First-principles data

Sn3PtS2Se6, sheet
functional: HSE03
remark: doubtful
EA: 4.9 eV

Ga2NP in P3m1
functional: r2SCAN
density of states within about 0.2 eV of the Fermi energy: 0.062 states/eV per atom